Calculated properties

Crystal & Space group & Theory & Result \\
\hline
NaCdAs & P4/nmm & r2SCAN & density 4.94 g/cm³; energy above competing phases 24 meV/atom; cohesive energy 2.16 eV/atom \\
Sc$_3$Cr$_3$S$_7$ & R3 & r2SCAN & density 3.57 g/cm³; energy above competing phases 58 meV/atom; cohesive energy 4.88 eV/atom; states at Fermi level 0.50 per eV per atom \\